## melt-quenched amorphous InGaZnO₄ (quench rate 270 K/ps), O atom (bonded to 1 In, 1 Ga and 1 Zn; 3.29 Å from the defect) at interstitial H (charge +1; as a hydroxyl; nearest metals Ga at 2.6 Å, Zn at 2.7 Å, In at 2.7 Å, In at 3.0 Å and In at 3.0 Å)
LAK on r2SCAN geometries results
remark: such values missed their lab check; a learned potential made the glass; includes a lasting rearrangement of the glass
¹⁷O quadrupolar coupling constant C_Q: 3.17 MHz